Simulation summary

graphite(0001), one impact of a neutral 48 eV Ar atom, incident along the normal, on a line that passes 0.08 Å from C at the top and 1.36 Å from C at the top, slab at 0 K, at the moment of the greatest force on the projectile
functional: RPBE on r2SCAN geometries
remark: not checked against measurements; one trajectory, not a mean
potential energy (relative to the slab at rest and the projectile far away): 22.31 eV

F/Si(100)-(2×1) (two F per dimer, one on each atom), one impact of a neutral 25 eV Ar atom, incident along the normal, aimed at a point 0.1 Å from the highest atom, which is F, on a line that passes 0.11 Å from F 1.5 Å above the top and 0.60 Å from Si at the top, slab at 0 K, at the moment of the greatest force on the projectile
functional: r2SCAN+rVV10 on r2SCAN geometries
remark: not checked against measurements; one trajectory, not a mean
potential energy (relative to the slab at rest and the projectile far away): 11.47 eV